Computed values

At the DFT-PBEsol level, a (110) slab of HgZnSSe in #17 (12.2 Å slab) shows a conduction band minimum below the vacuum level of 4.6 eV. According to HSEsol, a (11-20) slab of K4NaAt5 in #166 (7.5 Å slab) has a conduction band minimum below the vacuum level of 2.2 eV. According to DFT (r2SCAN), a (100) slab of Pb7S3Se4 in #12 (8.6 Å slab) has a conduction band minimum below the vacuum level of 3.9 eV. According to DFT (LDA), the (010) surface of SnGeSi in Imma (6.3 Å film, hydrogen-capped) has a conduction band minimum below the vacuum level of 3.7 eV.